Computed values

Formula & Case & Theory & Remark & avg. cation Bader charge, cation layer no. 7 from higher-vacuum-level surface [e] & avg. cation Bader charge, cation layer no. 8 from higher-vacuum-level surface [e] \\
\hline
isolated slab with 8 metal-atom layers built from bulk antipolar Pbca HfO2 in the (201) orientation & indexed on a 10.0 × 5.2 × 5.0 Å cell, with 3 H2O taken up on each face per 74 Å² cell & r2SCAN+rVV10 & not checked against measurements; sensitive to the arrangement of H & 2.66 & 2.63 \\